First-principles data

Within HSE06 hybrid DFT, ZrNi4Sn [F-43m, cubic] is found to have a density of states within about 0.2 eV of the Fermi level of 0.740 states/eV per atom.
CuIn2SnBi [P3m1, trigonal] (lattice parameters set to AuIn2SnBi values) was studied in DFT-LDA, where its density of states within about 0.2 eV of the Fermi level equals 0.524 states/eV per atom.